- AuSbF2 (space group #5): r2SCAN+rVV10 magnetic moment per atom 0.00 μB per atom
- BaCN2 (space group R-3c): r2SCAN+rVV10 magnetic moment per atom 0.00 μB per atom
- MnTe2 (space group Pnnm): DFT-r2SCAN magnetic moment per atom 0.00 μB per atom
- Ti5W (space group #65): DFT-r2SCAN magnetic moment per atom 0.73 μB per atom
- Mn3P2 (space group #164): DFT-r2SCAN magnetic moment per atom 0.00 μB per atom
- Ru2WO7 (space group P21/c): r2SCAN+rVV10 magnetic moment per atom 0.00 μB per atom
- enargite-type Cu3PSe4: DFT-r2SCAN magnetic moment per atom 0.00 μB per atom
- MgZr2O5 (space group Cmcm): DFT-r2SCAN magnetic moment per atom 0.00 μB per atom
- MgRu2Te5 (space group Pca21): r2SCAN+rVV10 magnetic moment per atom 0.00 μB per atom
- TlTaO3 (space group #99): DFT-r2SCAN magnetic moment per atom 0.00 μB per atom
- L12 ScAl3 (space group #221): DFT-PBEsol magnetic moment per atom 0.00 μB per atom
- GeS2 (space group P1): DFT-HSE06 magnetic moment per atom 0.00 μB per atom
- Mg3AgSb3 (space group #11): r2SCAN+rVV10 magnetic moment per atom 0.00 μB per atom
- ScSi (space group #51): DFT-r2SCAN magnetic moment per atom 0.00 μB per atom
- FeCr3TiTe6 (space group #146): DFT-r2SCAN magnetic moment per atom 0.73 μB per atom
- Sr3LaWN5 (space group #2): DFT-r2SCAN magnetic moment per atom 0.00 μB per atom
- Mg2NbN3 (space group I4/m): DFT-r2SCAN magnetic moment per atom 0.00 μB per atom
- Li4MgMnN4 (space group #59): r2SCANh magnetic moment per atom 0.00 μB per atom
- BaTi5Al3 (space group #11): DFT-r2SCAN magnetic moment per atom 0.00 μB per atom
- half-Heusler TaIrGe: DFT-r2SCAN magnetic moment per atom 0.00 μB per atom
- V9Cr3Ni4 (space group #123): DFT-r2SCAN (remark: the magnetic order is undecided) magnetic moment per atom 0.01 μB per atom
- La2MgNiO5 (space group I4/mmm): r2SCAN+U magnetic moment per atom 0.00 μB per atom
- MnO (space group I-4m2): DFT-HSE06 magnetic moment per atom 0.00 μB per atom
- GaTiIrO5 (space group Cc): r2SCAN+U magnetic moment per atom 0.00 μB per atom